When Zn on Cd's site in wurtzite CdS (P63mc) (with the pure elements as reservoirs) is calculated with r2SCAN+rVV10 with HSE06 band edges (remark: not checked against measurements), the formation energy (EF = Eg/2) is -0.27 eV and the preferred defect charge q with the electron chemical potential at mid-gap is 0.00 e. When the gas-phase reaction Ge(OEt)2 → GeH(OEt) + MeCHO is calculated with CCSD(T)//PBE0-D3(BJ) (remark: not checked against measurements), the molar enthalpy of reaction, Δ_rH_m, at 298 K is 170.1 kJ mol⁻¹.